DFT results

compound, symmetry, method, remark, "energy of mixing ΔE_mix (reference states: InGa3Al4As8 and InGa3Al4Sb8, both in space group C2) [meV/atom]"
triclinic Al4AsGa3InSb7, "P1, no. 1", B1WC, doubtful: it includes the strain energy of another functional's geometry, 9.191